Simulation summary

CsNaSr2Ru6As6 (P4mm, No. 99) by r2SCAN+rVV10 => total magnetic moment per atom 0.00 μB per atom
YTi17Ir18 (P4/mmm, No. 123) by DFT (r2SCAN) => total magnetic moment per atom 0.00 μB per atom
EuAg23MgAl7F48 (P1) by DFT (r2SCAN) (remark: the magnetic order is undecided) => total magnetic moment per atom 0.08 μB per atom
Cu4NiAl3S8 (P-4, No. 81) by DFT (r2SCAN) (remark: the magnetic order is undecided) => total magnetic moment per atom 0.00 μB per atom
Ir9HgGa8 (P4/nmm) by DFT (r2SCAN) => total magnetic moment per atom 0.00 μB per atom
HfGe (Cmcm) by DFT (r2SCAN) => total magnetic moment per atom 0.00 μB per atom
TlScO3 (Ibca) by DFT (r2SCAN) => total magnetic moment per atom 0.00 μB per atom
ilmenite-type potassium metaantimonate by rev-vdW-DF2 => total magnetic moment per atom 0.00 μB per atom